Within PBE+D3(BJ), Al2SSe (space group R3m) (at a pressure of 1.5 GPa) is found to have a lattice constant a of 3.607 Å, a lattice constant c of 46.71 Å, a density of 3.123 g/cm³, a mean distance to the nearest neighbour of 2.369 Å, a shortest distance from Se to its first shell of neighbours of 2.414 Å and a longest distance from Se to its first shell of neighbours of 2.414 Å.

CdPb2Se2Te (space group Imm2) was studied in DFT (PBEsol), where its lattice constant a equals 4.258 Å, its lattice constant b equals 6.210 Å, its lattice constant c equals 12.77 Å, its density equals 7.992 g/cm³ and its mean distance to the nearest neighbour equals 2.911 Å.